With r2SCAN, we obtain for MnCuZn₆ [P4/mmm] (+3% biaxial strain in the (001) plane) a near-Fermi-level density of states (DOS, window half-width ≈ 0.2 eV) of 0.256 states/eV per atom, a spin polarisation near the Fermi level of -19.63 % and a highest spin moment of any atom of 3.735 Bohr magnetons.